Simulation summary

| Formula | Space group | Functional | Remark | Site magnetic moment (max.) [μB] | Spontaneous magnetization [T] |
|---|---|---|---|---|---|
| Cu3FeRh4O9 | P-6m2 | r2SCAN+U | the magnetic order is undecided | 3.70 | 0.10 |